compound	system	method	remark	result
S on a Cu site at the Σ5 (310)[001] symmetric tilt grain boundary of θ-phase CuAl$_{2}$	most stable site, one solute atom per 0.91 nm²	r²SCAN	-	shortest S–Al interatomic distance involving the solute 2.33 Å; shortest S–Cu interatomic distance involving the solute 2.33 Å; q$_{Bader}$ of the S solute -1.82 e; Voronoi volume of the S solute 14.7 Å^3
S substituting for Sc at the Σ5 (310)[001] symmetric tilt grain boundary in L12 Al3Sc	most stable site, one solute atom per 1.06 nm²	r²SCAN	-	shortest S–Al interatomic distance involving the solute 2.37 Å; shortest S–Sc interatomic distance involving the solute 2.57 Å; q$_{Bader}$ of the S solute -1.88 e; Voronoi volume of the S solute 17.4 Å^3
S substituting for Ir at the Σ3 (111)[1$\bar{1}$0] symmetric tilt grain boundary in IrAl with the CsCl structure	most stable site, one solute atom per 0.62 nm²	r²SCAN	-	shortest S–Al interatomic distance involving the solute 2.26 Å; shortest S–Ir interatomic distance involving the solute 2.29 Å; q$_{Bader}$ of the S solute -1.35 e; Voronoi volume of the S solute 16.3 Å^3
S on the Sc site at the coincidence interface between Al$_{3}$Sc(111) and N-terminated TaN(0001) in the WC structure	most stable site, one solute atom per 0.87 nm², matched at 1:4 surface cells, rotated by 0°, TaN strained by -1.6% and -1.6%	r²SCAN	an idealized interface, with no sites tried inside the TaN	shortest S–Al interatomic distance involving the solute 2.35 Å; shortest S–N interatomic distance involving the solute 3.15 Å; q$_{Bader}$ of the S solute -1.76 e; Voronoi volume of the S solute 16.4 Å^3